Computed values

Task: estimate the HSE result for interstitial Cu in ZrO2 (Pca21).
Answer: distance from the Cu atom to its nearest neighbour, O (charge +3) 1.79 Å, distance from the Cu atom to its nearest neighbour, O (charge +2) 1.85 Å, distance from the Cu atom to its nearest neighbour, O (charge +1) 1.88 Å and distance from the Cu atom to its nearest neighbour, O (charge -1) 2.01 Å

Task: estimate the r²SCAN result for Cu in an interstitial position in alpha-quartz SiO2 (P3221).
Answer: distance from the Cu atom to its nearest neighbour, O (charge -1) 2.11 Å

Q: What does HSE give for a Cu-for-Pb substitution in Pb2ZrTiO6 (R3m) (Wyckoff 3a site, 9-fold coordinated by O, mean neighbour distance 2.77 Å) (remark: this charge state isn't settled)?
A: The distance from the Cu atom to its nearest neighbour, O (charge +1) is 1.82 Å, the displacement of the Cu atom from the lattice site (charge +1) is 1.51 Å, the distance from the Cu atom to its nearest neighbour, O (charge 0) is 1.95 Å, the displacement of the Cu atom from the lattice site (charge 0) is 1.40 Å, the distance from the Cu atom to its nearest neighbour, O (charge -1) is 1.99 Å and the displacement of the Cu atom from the lattice site (charge -1) is 1.24 Å.